formula  symmetry  system  theory  result  measured
Hf₃₆CuSn₁₈P₁₇  P3̄m1  -  r²SCAN  magnetic moment 0.00 μB/atom  -
Ca₂Ga₃  Fdd2  -  BEEF-vdW  volume 23.9 Å³/atom  -
B2 YMg  Pm-3m  -  r²SCAN  shear modulus 26 GPa; Young's modulus 66 GPa  shear modulus = 26.8 GPa (Voigt average from measured stiffnesses)
MgCd₃Se₄  P4̄3m  neutral Se monovacancy  r2SCAN+rVV10  change of the net moment by a vacancy 0.00 μB  -